DFT results

zinc blende gallium monoarsenide, Ta-for-Ga substitution (TaGa), charge 0, spin 1, about Td symmetry, nucleus: As with 3 Ga at 2.46 Å and 1 Ta at 2.52 Å, 2.52 Å from the atom with the most spin, mean of 4 alike by DD-PBE0 on HSE06 geometries -> quadrupole coupling constant e²qQ/h of ⁷⁵As -87.3 MHz, Voronoi spin population of the atom 0.032 electrons